DFT results

V_Si plus added H close to the interface between Si₂N₂O and Si(001), depth in Si = 3.5 Å, relative to interface 1
functional: HSE06
remark: one site in one model; a broken-symmetry spin state; this method missed its lab check
+1/0 trap level above the silicon valence band edge: 0.07 eV
0/-1 trap level above the silicon valence band edge: 0.76 eV